Calculated properties

Compound & Space group & Functional & Remark & Bulk modulus [GPa] \\
\hline
FeNiPd7 & Fmm2 & MACE-MPA-0 (machine-learned potential) & - & 165 \\
Fe2Bi2O7 & C2/m & r²SCAN & doubtful & 56 \\
Ti2TaRh & P4/mmm & GGA-PBEsol & - & 181 \\
Zr2Ir3In2 & R-3m & HSE & - & 167 \\
Hg2Ge2P3Bi & C2 & GGA-PBEsol & - & 61 \\
CuHg2InSe4 & Cm & MACE-MPA-0 (machine-learned potential) & - & 40 \\
Pd2AgSn & Fm-3m & MACE-MPA-0 (machine-learned potential) & - & 108 \\
CaZnGe & F-43m & PET-MAD-S 1.6 (machine-learned potential) & - & 57 \\
Y4ZnAl3 & P4/mmm & GGA-PBEsol & - & 68 \\
Ca6AlGa3As8 & P1 & GGA-PBEsol & - & 52 \\
VMoWS4 & Cm & MACE-MPA-0 (machine-learned potential) & not the ground state & 100 \\
LaYPdGa & Amm2 & GGA-PBEsol & - & 71 \\
SrMg5As4 & P-3m1 & PET-OMat-S+D3(BJ) (machine-learned potential) & - & 55 \\
LaSc2NO2 & P-3m1 & MACE-MPA-0 (machine-learned potential) & - & 169 \\
HgZn5S4Te2 & Cm & GGA-PBEsol & - & 63 \\
GaAl4As4P & I-4m2 & GGA-PBEsol & - & 75 \\